Crystal	Space group	Case	Theory	Remark	Result
KNa2AuO2	No. 58	evaluated at temperature T = 300 K	r2SCAN	-	κ_ph 2.3 W/(m K); κ_L (isotopically pure) 2.3 W/(m K); polycrystalline lattice thermal conductivity (100 nm grain size) 1.8 W/(m K); lattice thermal diffusivity α_L 1.1 mm²/s; C_V 2.05 MJ/(m³ K); heat-capacity-weighted relative anharmonic linewidth (% of phonon frequency) 3.3
NiMn4O8	No. 12	-	r2SCAN+U	-	mean force-constant self-term for Ni 184 N/m; mean force-constant self-term for Mn 400 N/m; mean force-constant self-term for O 232 N/m
vacancy-ordered double perovskite Rb2TiBr6	-	CB electrons	r2SCAN + SOC	The undoped crystal's own electrons and holes change the coefficient by 10 μV/K or more up to 10¹⁸ per cm³ at 900 K, and the second set's often at heavier doping and lower temperature too. Those values hang on the gap, and on giving electrons and holes the same relaxation time. r2SCAN usually makes a gap too narrow. HSE06 gives these bands a gap of 2.51 eV	S (600 K, doping 1e+18 cm⁻³) -791 μV/K; S (600 K, doping 1e+19 cm⁻³) -593 μV/K; S (600 K, doping 1e+20 cm⁻³) -394 μV/K; S (600 K, doping 1e+21 cm⁻³) -196 μV/K
Cs2HgSe2	No. 55	evaluated at temperature T = 300 K	r2SCAN+rVV10	-	Λ_median of heat-carrying phonons 8.9 nm; median group velocity of heat-carrying phonons 1.0 km/s; median τ_ph (heat carriers) 8.5 ps
MgHg2Te3	No. 36	-	r2SCAN+rVV10	-	energy difference ΔE (non-polar reference minus polar structure) 143 meV/atom
Na2YbCdSb2	No. 26	-	r2SCAN + SOC	The undoped crystal's own electrons and holes change the coefficient by 10 μV/K or more up to 10²¹ per cm³ at 300 K, up to 10²¹ at 600 K and up to 10²¹ at 900 K, and the second set's often at heavier doping and lower temperature too. Those values, of which some even have their sign reversed, hang on the overlap, and on giving electrons and holes the same relaxation time. r2SCAN can close a real gap. HSE06 gives these bands a gap of 0.68 eV; The holes are so heavy that they may hop rather than move in bands, which the calculation assumes	σ_a/τ (undoped, 300 K) 9.4 ×10¹⁸ per Ω m s; σ_a/τ (undoped, 600 K) 34 ×10¹⁸ per Ω m s; σ_a/τ (undoped, 900 K) 60 ×10¹⁸ per Ω m s; undoped conductivity σ along lattice vector b divided by scattering time τ at 300 K 8.6 ×10¹⁸ per Ω m s; undoped conductivity σ along lattice vector b divided by scattering time τ at 600 K 25 ×10¹⁸ per Ω m s; undoped conductivity σ along lattice vector b divided by scattering time τ at 900 K 44 ×10¹⁸ per Ω m s
ThCr2Si2-type BaRh2As2	-	-	r2SCAN	-	electrical resistivity at 300 K 39.0 μΩ·cm
Ba3Sr2Si2N6	No. 15	-	r2SCAN	-	cell volume per atom 18.2 Å3/atom